When Sc4CSb2N (P-3m1) is calculated with r²SCAN, the electrons per atom (filled shells, Sb 5p) is 3.6, the band centre from the Fermi level (filled shells, Sb 5p) is -3.43 eV, the electrons per atom (filled shells, N 2p) is 4.2 and the band centre from the Fermi level (filled shells, N 2p) is -4.35 eV.
We ran r²SCAN on TaRh2Si (I4/mmm) and found that its electrons per atom (filled shells, Rh 4d) is 8.3, its band centre from the Fermi level (filled shells, Rh 4d) is -3.46 eV, its electrons per atom (filled shells, Ta 5d) is 3.9, its band centre from the Fermi level (filled shells, Ta 5d) is -3.69 eV, its electrons per atom (filled shells, Si 3p) is 2.9 and its band centre from the Fermi level (filled shells, Si 3p) is -4.64 eV.